Calculated properties

short-circuited MoSi2(110)/wurtzite Al0.86B0.14N(0001)/MoSi2(110) capacitor, 8 cation planes thick, ordered alloy with zigzag chains of the rarer cation, tetragonal MoSi2 strained to fit the film, abrupt single-domain model, at the interface that the polarization points away from by r²SCAN+rVV10 (remark: not checked against measurements; an electrode reconstructed) => number of contacts per unit area between film N and electrode Si atoms 7.2 per nm², length of the shortest contact between nitrogen in the film and silicon in the electrode 1.83 Å, avg. contact length, film N to electrode Si 1.93 Å, number of contacts per unit area between film N and electrode Mo atoms 9.0 per nm², length of the shortest contact between nitrogen in the film and molybdenum in the electrode 2.30 Å, avg. contact length, film N to electrode Mo 2.46 Å